DFT results

formula, symmetry, case, theory, remark, ε(+/0) − E_v [eV], E_c − ε(+/0) [eV]
LaTa3O9, Pnma, Zr on La's site, HSE, further charges may be stable, 4.27, 0.02